{"compound": "wurtzite ZnO with 66.7% Mg on the cation sublattice", "system": "(0001) film at -3% biaxial strain, one quasi-random Mg32Zn16O48 cell, single domain", "method": "r2SCAN+rVV10", "remark": "this method missed its lab check", "piezoelectric charge constant d33,f of a clamped film, perpendicular to the film plane [pm/V]": 4.77}
{"compound": "polar Pca2₁ Hf0.5Zr0.5O2 containing La on 6.25% of cation sites together with compensating O-site vacancies on 1.56% of O sites", "system": "(111) film at +3% biaxial strain, one quasi-random Hf15Zr15La2O63 cell, single domain, axis 1 the long one and 3 along the polarization as counted from fluorite", "method": "r2SCAN+rVV10", "remark": "not checked against measurements", "piezoelectric charge constant d33,f of a clamped film, perpendicular to the film plane [pm/V]": -2.63}
{"compound": "polar orthorhombic (Pca21) ZrO2", "system": "(001) film at +3% biaxial strain, single domain, axis 1 the long one and 3 along the polarization as counted from fluorite", "method": "DFT (r2SCAN)", "remark": "not checked against measurements", "piezoelectric charge constant d33,f of a clamped film, perpendicular to the film plane [pm/V]": -7.72}
{"compound": "polar Pca2₁ Hf0.5Zr0.5O2 containing Mg on 6.25% of cation sites together with compensating O-site vacancies on 3.12% of O sites", "system": "(001) film at +2% biaxial strain, one quasi-random Hf15Zr15Mg2O62 cell, single domain, axis 1 the long one and 3 along the polarization as counted from fluorite", "method": "DFT (LDA)", "remark": "not checked against measurements", "piezoelectric charge constant d33,f of a clamped film, perpendicular to the film plane [pm/V]": -4.05}
{"compound": "polar orthorhombic (Pca21) Hf0.5Zr0.5O2 with Sc on 12.5% of the cation sites and compensating vacancies on 3.12% of the O sites", "system": "(001) film at 0% biaxial strain, one quasi-random Hf14Zr14Sc4O62 cell, single domain, axis 1 the long one and 3 along the polarization as counted from fluorite", "method": "DFT (r2SCAN)", "remark": "not checked against measurements; functionals disagree widely", "piezoelectric charge constant d33,f of a clamped film, perpendicular to the film plane [pm/V]": -1.38}
{"compound": "polar Pca2₁ Hf0.5Zr0.5O2 containing Er on 6.25% of cation sites together with compensating O-site vacancies on 1.56% of O sites", "system": "(001) film at 0% biaxial strain, one quasi-random Hf15Zr15Er2O63 cell, single domain, axis 1 the long one and 3 along the polarization as counted from fluorite", "method": "DFT (PBEsol)", "remark": "not checked against measurements", "piezoelectric charge constant d33,f of a clamped film, perpendicular to the film plane [pm/V]": -3.58}
{"compound": "wurtzite GaN with La on 8.33% of the cation sites", "system": "(0001) film at -3% biaxial strain, one quasi-random Ga44La4N48 cell, single domain", "method": "DFT (PBEsol)", "remark": "the same calculation in r2SCAN+rVV10 missed its lab check", "piezoelectric charge constant d33,f of a clamped film, perpendicular to the film plane [pm/V]": 1.44}
{"compound": "polar Pca2₁ Hf0.5Zr0.5O2 containing Ca on 3.12% of cation sites together with compensating O-site vacancies on 1.56% of O sites", "system": "(111) film at 0% biaxial strain, one quasi-random Zr16Hf15CaO63 cell, single domain, axis 1 the long one and 3 along the polarization as counted from fluorite", "method": "DFT (r2SCAN)", "remark": "not checked against measurements", "piezoelectric charge constant d33,f of a clamped film, perpendicular to the film plane [pm/V]": -2.35}